Computed values

cubic Pr₃Pt₃Sb₄ (I4̄3d) | r2SCAN meta-GGA | average volume per atom 25 Å3/atom
Tl6HgMoP8O16F16 (C2/m) | r2SCAN+rVV10 | average volume per atom 16 Å3/atom
monoclinic MgAl₆GeP₈ (Pm) | r2SCAN meta-GGA | average volume per atom 21 Å3/atom
BeGa23Nb5PO48 (Cm) | r2SCANh | average volume per atom 11 Å3/atom